Simulation summary

Crystal, Functional, Sc-Br distance (reacting bond in the first reactant) [Å], Sc-Br Mayer bond order (reacting bond in the first reactant), Hirshfeld charge on the Sc in the first reactant [e], Al-C distance (reacting bond in the second reactant) [Å], Al-C Mayer bond order (reacting bond in the second reactant), Hirshfeld charge on the Al in the second reactant [e]
gas-phase ligand-exchange reaction ScBr₃ + Al(C₂H₅)₃ → Sc(C₂H₅)Br₂ + Al(C₂H₅)₂Br, ωB97X-D3(BJ), 2.41, 1.12, 0.59, 1.96, 1.03, 0.57